{"compound": "O lattice diffusion in face-centred cubic Cu", "method": "PBEsol", "remark": "the same calculation in r2SCAN missed its lab check", "overall diffusion activation energy (migration plus any defect formation) [eV]": 0.57}
{"compound": "O grain boundary diffusion along the Σ9 (221)[1-10] symmetric tilt boundary in fcc Rh", "method": "r²SCAN", "remark": "this method missed its lab check", "total activation energy for diffusion along [1-10] [eV]": 0.19, "total activation energy for diffusion along [11-4] [eV]": 1.53, "minimum activation energy over directions, referenced to bulk diffusion [eV]": -1.34, "ΔQ + E_seg for the direction of lowest activation energy, with ΔQ = Qgb − Q_bulk [eV]": -2.32}
{"compound": "Zn diffusion along the Σ9 (221)[1-10] symmetric tilt grain boundary in fcc Al", "method": "RPBE", "remark": "the same calculation in r2SCAN missed its lab check", "total activation energy for diffusion along [1-10] [eV]": 0.67, "total activation energy for diffusion along [11-4] [eV]": 0.81, "minimum activation energy over directions, referenced to bulk diffusion [eV]": -0.50, "ΔQ + E_seg for the direction of lowest activation energy, with ΔQ = Qgb − Q_bulk [eV]": -0.62}
{"compound": "Ru self-diffusion along the (11-22)[1-100] symmetric tilt grain boundary in hcp Ru", "method": "r²SCAN", "remark": "this method missed its lab check", "total activation energy for diffusion along [1-100] [eV]": 4.16, "total activation energy for diffusion along [11-2-3] [eV]": 3.41, "minimum activation energy over directions, referenced to bulk diffusion [eV]": -1.86}
{"compound": "diffusion of boron along the Σ3 (112)[1-10] symmetrical tilt grain boundary in body-centered cubic molybdenum", "method": "r²SCAN", "remark": "this method missed its lab check", "total activation energy for diffusion along [1-10] [eV]": 1.80, "total activation energy for diffusion along [11-1] [eV]": 1.86, "minimum activation energy over directions, referenced to bulk diffusion [eV]": 0.52, "ΔQ + E_seg for the direction of lowest activation energy, with ΔQ = Qgb − Q_bulk [eV]": -0.80}
{"compound": "Cl bulk diffusion in W (bcc)", "method": "PBEsol", "remark": "the same calculation in r2SCAN missed its lab check", "overall diffusion activation energy (migration plus any defect formation) [eV]": 4.02}
{"compound": "tellurium diffusion along the Σ5 (310)[001] symmetric tilt grain boundary in fcc silver", "method": "r²SCAN", "remark": "this method missed its lab check", "total activation energy for diffusion along [001] [eV]": 0.81, "total activation energy for diffusion along [1-30] [eV]": 0.93, "minimum activation energy over directions, referenced to bulk diffusion [eV]": -0.38, "ΔQ + E_seg for the direction of lowest activation energy, with ΔQ = Qgb − Q_bulk [eV]": -1.03}